Compound	Symmetry	System	Functional	Result	experimental value
tetragonal HfZrPd2Ge4	P4mm, tetragonal	-	r2SCAN meta-GGA	a 3.882 Å; c-axis lattice parameter 9.111 Å; density 9.349 g/cm^3; average nearest-neighbor distance ⟨d_NN⟩ 2.685 Å; mean interatomic distance between zirconium and its 12 nearest neighbouring atoms 2.957 Å	-
TaWSi4	C2/m	-	r2SCAN meta-GGA	a 12.56 Å; unit-cell edge length b 3.239 Å; c-axis lattice parameter 8.597 Å	-
delta-molybdenum mononitride	P63mc, hexagonal	substitutional Pd impurity at the Mo site (Pd_Mo) (site 1 of 2), 1 in every 16 substituted	r2SCAN meta-GGA	a 5.762 Å; c-axis lattice parameter 5.646 Å; relative change in volume per atom 1.000 %	-
tetragonal YAg2GaAl	P4/nmm, tetragonal	-	r2SCAN meta-GGA	a 4.178 Å; c-axis lattice parameter 11.27 Å; density 6.779 g/cm^3; average nearest-neighbor distance ⟨d_NN⟩ 2.682 Å; closest atom–atom distance 2.496 Å	-
tetragonal Nb3Mo2Co	P4/mmm, tetragonal	-	r2SCAN meta-GGA	a 3.192 Å; c-axis lattice parameter 9.351 Å; density 9.228 g/cm^3; average nearest-neighbor distance ⟨d_NN⟩ 2.730 Å; mean interatomic distance between niobium and its 8 nearest neighbouring atoms 2.743 Å	-
TiRu3RhAl3	P4mm	Mo substituting for Ti, 1 in 4	r2SCAN meta-GGA	a 3.023 Å; c-axis lattice parameter 11.95 Å; average of the 14 shortest interatomic distances from the doping site 2.800 Å; relative change in volume per atom 0.418 %	-
rhombohedral Ge6C	R3m, rhombohedral	-	r2SCAN meta-GGA	a 3.818 Å; c-axis lattice parameter 65.69 Å	-
MgZnO2	Pmma	Ga substituting for Zn (site 1 of 2), 1 in 8	r2SCAN meta-GGA	a 8.505 Å; unit-cell edge length b 3.020 Å; c-axis lattice parameter 6.020 Å; average of the 6 shortest interatomic distances from the doping site 2.089 Å; relative change in volume per atom 1.656 %	-
rhombohedral Zr2TiMnS6	R3, rhombohedral	substitutional Cd impurity at the Mn site (Cd_Mn), 1 in every 4 substituted	DFT (PBEsol)	a 6.189 Å; c-axis lattice parameter 17.45 Å; average of the 6 shortest interatomic distances from the doping site 2.638 Å; relative change in volume per atom 1.801 %	-
1T-hafnium ditelluride	-	-	r2SCAN+D3(BJ)	a 3.967 Å; c-axis lattice parameter 6.757 Å	a = 3.949, c = 6.651 Å (octahedral, metal-rich sample)
trigonal InGeGaTe3	P3m1, trigonal	substitutional Si impurity at the Ga site (Si_Ga), 1 in every 4 substituted	r2SCAN meta-GGA	a 4.279 Å; c-axis lattice parameter 10.32 Å; average of the 6 shortest interatomic distances from the doping site 2.932 Å; relative change in volume per atom -0.221 %	-
ScGeSbTe4	P1	-	DFT (PBEsol)	a 5.914 Å; unit-cell edge length b 7.268 Å; c-axis lattice parameter 11.06 Å	-